According to PET-OMat-S+D3(BJ) (machine-learned potential), a neutral Va(Cl) center (1-fold site) in Cs2TlCl5 [I4mm, tetragonal] (32-atom supercell, referenced to the pure elements) has a formation energy E_f of 1.89 eV.
According to r2SCAN, a neutral C(i) center in Mg2NiIn8 [P4/mmm, tetragonal] (supercell size: 33 atoms) has a density of electronic states g(E) within roughly 0.4 eV on either side of the Fermi level of 0.391 states/eV per atom.
According to r2SCAN+D3(BJ)-ATM, the Ag3ZnIn3 (0001) surface [P63/mmc, hexagonal] (8.9 Å thick film) has an E_surf of 0.90 J/m².
According to r2SCAN, Na6AsPS8 [Pm, monoclinic] has a V/N of 26.2 A^3/atom.
According to PBEsol, the BaY2NiO5 (100) surface [Immm, orthorhombic] (5.6 Å thick film) (remark: not the ground state; doubtful: the cells may be in different spin or electronic states, so their differences needn't come from the stated change) has an electron work function of 3.05 eV.
At the BEEF-vdW level, Ti2TaAlC2 [P-3m1] shows a density of electronic states g(E) within roughly 0.4 eV on either side of the Fermi level of 0.346 states/eV per atom.
At the MEAM (force field) level, the TiCo (100) surface [Pnma, orthorhombic] (13.0 Å thick film) shows an E_surf of 2.69 J/m².
According to HISS, the Mo3Ru5 (11-20) surface [P-6m2, hexagonal] (6.8 Å thick film) has an electron work function of 4.29 eV.